crystal & symmetry & method & result \\
\hline
monoclinic F4 Xe1 & P2$_{1}$/c & r2SCAN+rVV10 & mean on-site interatomic force constant (IFC) for Xe 482 N/m; mean on-site interatomic force constant (IFC) for F 113 N/m \\
cubic Fe4 P12 Th1 & Im$\bar{3}$ & r²SCAN & mean on-site interatomic force constant (IFC) for Th 147 N/m; mean on-site interatomic force constant (IFC) for Fe 337 N/m; mean on-site interatomic force constant (IFC) for P 216 N/m \\